Task: estimate the r2SCAN result for the (001) facet of InPt2Hf2Sb (space group I-42d) (terminated by a half-occupied layer of Pt, with Hf2InSb beneath).
Answer: calculated surface band gap 0.00 eV

Task: estimate the r2SCAN result for the (10-12) facet of Ca2NI (space group P63/mmc) (terminated by a half-occupied layer of Ca, with CaI beneath).
Answer: calculated surface band gap 1.69 eV

Task: estimate the r2SCAN+U+rVV10 result for the (101) facet of CoCs3Cl5 (space group I4/mcm) (terminated by a half-occupied layer of Cl, with Cl and Cs beneath).
Answer: calculated surface band gap 2.64 eV

Q: What does r2SCAN give for the (10-10) facet of Al3ScC3 (space group P63/mmc) (terminated by Al2C (out of Al3C3), with AlC2 (out of Al3C3) and 2 Sc beneath)?
A: The calculated surface band gap is 0.29 eV.

Task: estimate the r2SCAN+rVV10 result for the (110) surface of K3GdAs2S8 (space group C2/c) (ending in K over As).
Answer: calculated surface band gap 1.47 eV

Q: What does r2SCAN give for the (11-2) facet of SrSiAs2O8 (space group C2/m) (O-terminated, with O beneath)?
A: The calculated surface band gap is 4.00 eV.

Q: What does r2SCAN give for the (100) facet of Sc4O4S3 (space group Amm2) (terminated by a half-occupied layer of ScOS, with ScO beneath)?
A: The calculated surface band gap is 1.65 eV.

Q: What does r2SCAN+U give for the (010) facet of V2GaO6 (space group Cm) (V2GaO6-terminated, with V2GaO6 beneath)?
A: The calculated surface band gap is 0.60 eV.

Task: estimate the r2SCAN result for the (100) surface of TlEuMo2O8 (space group P4/nnc) (ending in 2 O over 2 O and TlEuMo2).
Answer: calculated surface band gap 0.47 eV

Q: What does r2SCAN give for the (100) facet of zinkosite (ZnSO4) (terminated by a half-occupied layer of Zn, with 3 O beneath)?
A: The calculated surface band gap is 4.84 eV.

Task: estimate the r2SCAN result for the (001) facet of CuP2 (space group P21/c) (CuP-terminated, with P beneath).
Answer: calculated surface band gap 0.00 eV

Q: What does r2SCAN give for the (110) facet of MgO2 (space group Pa-3) (O-terminated, with Mg2O2 beneath)?
A: The calculated surface band gap is 3.03 eV.

Task: estimate the r2SCAN result for the (110) facet of cubic Yb2Ge2O7 (terminated by a half-occupied layer of YbGe, with 2 O beneath).
Answer: calculated surface band gap 0.19 eV

Q: What does r2SCAN give for the (102) surface of HgBeSe2 (space group I-42d) (ending in Se over Hg2Be2Se2)?
A: The calculated surface band gap is 1.37 eV.

Task: estimate the r2SCAN+rVV10 result for the (110) surface of CuAlTe2 (space group I-42d) (ending in CuAlTe2 over CuAlTe2).
Answer: calculated surface band gap 1.07 eV

Q: What does r2SCAN give for the (110) facet of CaNaAsO4 (space group Pnma) (terminated by 2 O, with AsO beneath)?
A: The calculated surface band gap is 2.75 eV.